First-principles data

anatase-phase TiO₂ with 2 Ga substituted for Ti and 1 O atom removed in a cell of 12 formula units, lowest-energy configuration found, relaxed to zero stress, space group C2/m; DD-PBE0 on r2SCAN+rVV10 geometries (remark: not checked against measurements); computed E_gap 4.23 eV
anatase TiO2 with 2 Bi for Ti and 1 O vacancy in 12 formula units, lowest arrangement found, stress-free, space group P1; GGA-PBEsol (remark: not checked against measurements; the anatase cell is partly reconstructed); computed E_gap 2.39 eV
tetragonal (P42/nmc) ZrO2 with Nd on 12.5% of the cation sites and compensating vacancies on 3.12% of the O sites, stress-free, one quasi-random Zr28Nd4O62 cell; HSE06 on r2SCAN+rVV10 geometries (remark: not checked against measurements; 4f levels left out); computed E_gap (counting any defect levels) 5.48 eV
a 3-layer stack of MoSe2 in AbA CaC AcA stacking, sites lettered from the bottom, anions in capitals; HSE06 on r2SCAN+rVV10 geometries (remark: not checked against measurements); computed E_gap 1.61 eV
RP-structured Sr₅Ti₄O₁₃, (001) film clamped to the lattice of SrMoO3, space group Cmc21; HSE06 on r2SCAN+rVV10 geometries (remark: not checked against measurements); computed E_gap 3.53 eV
lutetium-doped AlN, hexagonal BN-like polymorph with planarity enforced, 8.33% cation-site doping, wz (0001) in-plane lattice, ε∥ = -1%, 1 SQS, Al₄₄Lu₄N₄₈; HSE06 on r2SCAN+rVV10 geometries (remark: this method missed its lab check); computed E_gap (counting any defect levels) 4.05 eV
wurtzite Al0.75Sc0.25N with Ga on 16.7% of the cation sites, (0001) film at -3% biaxial strain, one quasi-random Al28Sc12Ga8N48 cell, uniform polarization reversal through the layered hexagonal structure; HSE06 on r2SCAN+rVV10 geometries; computed E_gap (at the transition state) 3.45 eV
Ca-Si co-doped h-BN-like AlN (8.33% Ca, 8.33% Si of cation sites), constrained to be planar, wz (0001) in-plane lattice, ε∥ = -3%, 1 SQS, Al₄₀Ca₄Si₄N₄₈; HSE06 on r2SCAN+rVV10 geometries (remark: this method missed its lab check); computed E_gap (counting any defect levels) 3.24 eV
polar orthorhombic (Pca21) Hf0.5Zr0.5O2 with Mg on 3.12% of the cation sites and compensating vacancies on 1.56% of the O sites, (111) film at -1% biaxial strain, one quasi-random Zr16Hf15MgO63 cell, lowest unconstrained path found for polarization reversal in 32 formula units; HSE06 on r2SCAN+rVV10 geometries; computed E_gap (at the transition state) 5.59 eV
HfO₂ in space group Pca2₁ (No. 29), (011) film, -3% epitaxial strain; r²SCAN (remark: not checked against measurements); computed E_gap 4.91 eV
nitrogen-deficient layered hexagonal Al₀.₇₅Sc₀.₂₅N (no buckling allowed) with Be at a cation fraction of 6.25% compensated by vacancies at 2.08% of the nitrogen positions, fully relaxed, single Al₃₃Sc₁₂Be₃N₄₇ SQS; GGA-PBEsol (remark: the same calculation in HSE06 missed its lab check); computed E_gap (counting any defect levels) 1.12 eV
Zn-Zr co-doped h-BN-like AlN (4.17% Zn, 4.17% Zr of cation sites), constrained to be planar, fully relaxed, single Al₄₄Zn₂Zr₂N₄₈ SQS; HSE06 on r2SCAN+rVV10 geometries (remark: this method missed its lab check); computed E_gap (counting any defect levels) 3.95 eV
layered hexagonal (held flat) Al0.83Sc0.17N with Ga on 50% of the cation sites, stress-free, one quasi-random Ga24Al16Sc8N48 cell; r²SCAN (remark: the same calculation in HSE06 missed its lab check); computed E_gap (counting any defect levels) 2.53 eV
monoclinic (P21/c) ZrO2 with Ti on 18.8% of the cation sites, stress-free, one quasi-random Zr26Ti6O64 cell; GGA-PBEsol (remark: not checked against measurements); computed E_gap (counting any defect levels) 2.97 eV
ZrO₂ with the monoclinic P21/c structure, Gd acceptors on 6.25% of the cation sublattice, O-site vacancies (1.56%) providing charge compensation, fully relaxed, single Zr₃₀Gd₂O₆₃ SQS; GGA-PBEsol (remark: not checked against measurements; 4f levels left out); computed E_gap (counting any defect levels) 3.64 eV
t-Hf₀.₅Zr₀.₅O₂:Sm (P42/nmc) with 12.5% Sm on the cation sublattice and 3.12% charge-compensating V_O on the O sublattice, fully relaxed, single Hf₁₄Zr₁₄Sm₄O₆₂ SQS; GGA-PBEsol (remark: not checked against measurements; the tetragonal cell is distorted, and is tetragonal only on average; nearer to cubic than to tetragonal; 4f levels left out); computed E_gap (counting any defect levels) 3.93 eV